{"formula": "gas-phase reaction AlCl2(NCO) → AlCl2 + NCO", "xc": "a collision-limit estimate on r²SCAN-D4//PBE0-D3(BJ)", "remark": "not checked against measurements", "log10 of an upper bound on the high-pressure rate constant in s⁻¹ at 200 °C": -34.9, "log10 of an upper bound on the high-pressure rate constant in s⁻¹ at 300 °C": -25.6, "log10 of an upper bound on the high-pressure rate constant in s⁻¹ at 400 °C": -19.0}
{"formula": "clean (110) facet of W", "case": "reaction Hf(OtBu)4 → C16H35HfO4* + H* (by C-H scission; Hf(OtBu)4 = tetrakis(tert-butoxo)hafnium) at a full inhibitor layer of butanal (bound by butanal → C4H7O* + ½ H2; 4.0 per nm²), less one molecule per cell,, surface cell area 1.48 nm², p = 10 Pa", "xc": "transition-state theory on rev-vdW-DF2//r²SCAN+rVV10", "remark": "not checked against measurements; with estimated vibrations", "Arrhenius activation energy of the surface reaction starting from the adsorbed state at 250 °C [eV]": 0.79, "log k (base 10, k in s⁻¹) for the surface reaction from the adsorbed state at 250 °C": 2.1, "log10 of the reverse rate constant in s⁻¹ at 250 °C": 6.3, "log10 γ (γ = reaction probability per collision) at 250 °C": -10.6}
{"formula": "clean CoSi₂(111) with the surface stacking sequence Si/Co/Si", "case": "Hf atom (in Cl3Hf; bonded to 3 Cl, and to 4 Si and 3 Co of the surface) of reacted HfCl4 (split into Cl3Hf (on Co and Si) and Cl (on Co and Si)), 0.91 nm⁻² coverage", "xc": "r²SCAN ΔSCF on r²SCAN+rVV10 geometries", "remark": "its lab check passed, but had no case like this; its calibration, in a metal, may not carry over; other products may be lower; less sure for a transition metal in a compound", "binding energy Eb of the hafnium 4f7/2 level with respect to the Fermi energy after calibration to one experimental line [eV]": 15.64}
{"formula": "OH-terminated amorphous SiO₂ (4.1 OH nm⁻²)", "case": "dichlorobis(cyclopentadienyl)hafnium adsorbed, 1.45 nm² supercell", "xc": "optB88-vdW//r²SCAN+rVV10", "remark": "not checked against measurements; one patch of a glass that a learned potential made; the reference surface relaxed to a lower form; the slab has a lower form", "non-dissociative adsorption energy (negative if bound) [eV]": -1.56}
{"formula": "β-silicon nitride", "case": "Sn dopant on a Si site, ground-state configuration in each charge state", "xc": "HSE06 hybrid DFT", "remark": "not checked against measurements", "relaxation volume in charge state 0 [Å^3]": 11.5, "slope of the defect formation energy versus biaxial strain in the (001) plane (tensile positive) for charge state 0 [meV/%]": -272, "minimum ∂E_form/∂ε over orientations, uniaxial tension along [100] with lateral relaxation, charge state 0 [meV/%]": -99, "maximum ∂E_form/∂ε over orientations, uniaxial tension along [100] with lateral relaxation, charge state 0 [meV/%]": -60}
{"formula": "zinc-blende Si₀.₅Ge₀.₅", "case": "Tc dopant on a Si site, ordered alloy, total magnetic moment 2 μB for q = +1 and 1 μB for q = 0", "xc": "HISS", "remark": "this method missed its lab check", "ε(1+/0) − Ev [eV]": 0.25, "Ec − ε(1+/0) [eV]": 1.10}
{"formula": "Al/Co-terminated CoAl(110) with adsorbed HN(CH₃)₂", "xc": "rev-vdW-DF2", "adsorption zero-point energy difference, adsorbed minus free state [eV]": 0.07, "net QTAIM charge on the adsorbate [e]": 0.05, "adsorption-induced work function change at a coverage of one adsorbate per 0.91 nm² [eV]": -1.07, "ω_max of the adsorbate (harmonic) [cm^-1]": 3307}
{"formula": "trisilylamine adsorbed on fluorinated monoclinic HfO2(-111), with 18.3 F per nm²", "case": "molecularly adsorbed at 0.76 per nm²", "xc": "HSE06-D3//r²SCAN+rVV10", "remark": "not checked against measurements; the surface is metastable, as it has a lower form; a bond of the surface opens", "E_ads (negative for stable adsorption) [eV]": -0.89}
{"formula": "antipolar Pbca-ZrO₂ with 3.12% of the host cations replaced by strontium and 1.56% of the oxygen sites left vacant to compensate", "case": "epitaxial constraint: polar phase (111), biaxial strain 0%, orientation of lowest energy for this phase, 1 SQS, Zr₃₁SrO₆₃", "xc": "HSE06 on r²SCAN+rVV10 geometries", "remark": "not checked against measurements", "ΔE vs. polar Pca21 film [meV per formula unit]": -6.8}
{"formula": "h-BN-like AlN with 2.08% B substitution on the cation sublattice, layers constrained to be planar", "case": "fully relaxed, single Al₄₇BN₄₈ SQS", "xc": "HSE06 on r²SCAN+rVV10 geometries", "remark": "this method missed its lab check", "calculated energy gap (counting any defect levels) [eV]": 4.52}
{"formula": "CHCCHCHCC* + O* -> CCCHCHCC* + OH* on Mo (111)", "xc": "rev-vdW-DF2", "remark": "this method missed its lab check", "ETS − EIS, with the reactants adsorbed separately as the initial state [eV]": 1.27}
{"formula": "TaBr₅ + N₂H₄ → Ta(NH₂NH)Br₄ + HBr (gas-phase protonolysis)", "xc": "ωB97X-D3(BJ)", "ΔSTS (298 K, 1 bar, singlet, step 2 of 2, vs. separated reactants) [J/(mol K)]": -166.1, "vibrational zero-point term in H(TS) − H(separated reactants) for elementary step 2 of 2 along the singlet route [kJ/mol]": -8.0}
{"formula": "lone Ni atom on free-standing graphene with a divacancy edge-decorated by one H per rim atom (4 rim atoms)", "case": "at the first-order saddle point of the penetration path", "xc": "r²SCAN+rVV10", "deformation energy of the sheet [eV]": 1.58}
{"formula": "the reaction Al(N(CH3)2)Cl2* → Al(N(CH3)2)Cl* + Cl* on Al/Ni-terminated NiAl(110)", "xc": "harmonic transition-state theory on r²SCAN+rVV10//rev-vdW-DF2", "remark": "the same calculation in rev-vdW-DF2 missed its lab check on barriers", "log₁₀ of the forward rate constant kf (s⁻¹) at 200 °C": 8.9, "log₁₀ of the forward rate constant kf (s⁻¹) at 300 °C": 9.7, "log₁₀ of the forward rate constant kf (s⁻¹) at 400 °C": 10.2, "log10 of the site-normalized backward rate constant in s⁻¹ at unit coverages, 300 °C": 10.8, "log10 of the probability of reaction per surface impingement from the gas at 300 °C": 0.0}
{"formula": "surface reaction CH₂CH(ads) → CH₂C(ads) + H(ads) on C49-TiSi₂(021) with Si termination (lattice parameters a < c < b)", "xc": "rev-vdW-DF2", "remark": "this method missed its lab check", "activation energy from the adsorbed reactant [eV]": 0.68}
{"formula": "amorphous In-Zn oxide (In:Zn = 1:1)", "case": "In atom (with a share of the trapped electrons; neighbours O at 2.17, 2.20, 2.21, 2.21 and 2.37 Å; nearest metal In at 2.87 Å; 4.89 Å from the defect) at interstitial H (charge -1; as a hydroxyl; nearest metals Zn at 2.5 Å, Zn at 2.6 Å, Zn at 2.7 Å, In at 2.8 Å and Zn at 3.0 Å)", "xc": "r2SCAN meta-GGA", "remark": "a learned potential made the glass; it may ionize in a larger cell; metals trap two of the electrons, and in HSE06 such forms are almost never as stable as charge +1; includes a lasting rearrangement of the glass", "increase in s-electron count within the atomic sphere relative to the same atom without the defect": 0.07}
{"formula": "uncovered (0001) face of cobalt", "case": "C atom (in CH3; bonded to 3 H, and to 3 Co of the surface) of the adsorbed product of the step SiMe3* → SiMe2* + Me* (earlier: SiMe3(NMe2) dissociates at its bond to NMe2), 1.19 nm⁻² coverage", "xc": "r²SCAN+rVV10", "remark": "the product may have lower forms", "interatomic distance between bonded C and H atoms [angstrom]": 1.11, "bond length between adsorbate C and surface Co [angstrom]": 2.17, "vertical position with respect to the top non-H surface atom prior to adsorption [angstrom]": 1.7}
{"formula": "reaction Me-amd* + HI* → HMe-amd* + I* on Rh(111)", "case": "HMe-amd: N,N'-dimethylacetamidine, Me-amd: N,N'-dimethylacetamidinate", "xc": "harmonic transition-state theory on RPBE//rev-vdW-DF2", "lg(kf/s⁻¹) at 200 °C, site-normalised, unit coverages": 5.8, "lg(kf/s⁻¹) at 300 °C, site-normalised, unit coverages": 6.8, "lg(kf/s⁻¹) at 400 °C, site-normalised, unit coverages": 7.5, "log10 of the site-normalized backward rate constant in s⁻¹ at unit coverages, 300 °C": -2.0}
{"formula": "the reaction TiI4* + AlCl2* → AlCl2I* + TiI3* on Al-terminated γ-TiAl(110)", "xc": "r²SCAN+rVV10//rev-vdW-DF2", "remark": "the same calculation in rev-vdW-DF2 missed its lab check; the energy of spin polarization is rev-vdW-DF2's; an adsorbed state has a lower form, perhaps behind a barrier; DFT didn't follow the whole path; the slab's lower magnetic state isn't used", "ETS − EIS, with the reactants adsorbed separately as the initial state [eV]": 0.05}
{"formula": "gaseous NbF4Cl⁺", "case": "doublet, cation of: chlorotetrafluoroniobium", "xc": "ωB97X-D3(BJ)", "energy of zero-point vibrations [eV]": 0.285, "lowest harmonic vibrational frequency [cm^-1]": 49, "highest ν_harm [cm^-1]": 815}
{"formula": "short-circuited SrRuO₃(001)/wurtzite Al₀.₆₇Sc₀.₃₃N(0001)/SrRuO₃(001) capacitor with RuO₂-terminated electrodes", "case": "8 cation planes thick, ordered alloy with zigzag chains of the rarer cation, cubic perovskite SrRuO3 strained to fit the film, single domain", "xc": "spin-polarized r²SCAN+rVV10 on geometries relaxed without spin", "remark": "the same calculation in HSE06 missed its lab check; the electrode is strained by up to 6.2%; an electrode reconstructed; an interface reacted; a band edge is near the Fermi level in r2SCAN+rVV10, so carriers may spill into the film", "Φn (P pointing away from the interface) [eV]": 2.79, "electron injection barrier at the electrode to which the polarization points [eV]": 1.41, "Schottky barrier for holes ΦBp (P away from the contact) [eV]": 0.05, "Φp (P pointing toward the interface) [eV]": 1.42}
{"formula": "gaseous AlH3(OMe2)", "case": "name: (dimethyl ether)trihydridoaluminium", "xc": "CCSD(T)//ωB97X-D3(BJ)", "remark": "not checked against measurements; the ion is at best metastable", "vertical photodetachment energy of the anion (loosely associated fragments) [eV]": 1.16}
{"formula": "I⁺ fragment ion production via e⁻ + CHClI₂ → CHClI + I⁺ + 2e⁻ in the gas phase", "xc": "PBE0-D3(BJ)//ωB97X-D3(BJ)", "thermochemical onset at 0 K [eV]": 12.19}
{"formula": "ScAu4", "sg": "I4/m", "case": "r2SCAN structure", "xc": "PBEsol + Boltzmann transport with a constant mean free path", "remark": "the same calculation in r2SCAN missed its lab check; a component's sign depends on the scattering that is assumed", "normal Hall coefficient at 295 K (low field along a, negative for n-type conduction) [×10⁻¹⁰ m³/C]": 3.90, "weak-field ordinary Hall constant at 295 K for a c-axis field (positive if hole-like) [×10⁻¹⁰ m³/C]": 0.924, "ordinary Hall effect (OHE) coefficient averaged over orientations at 295 K (weak field, negative for electrons) [×10⁻¹⁰ m³/C]": 2.91}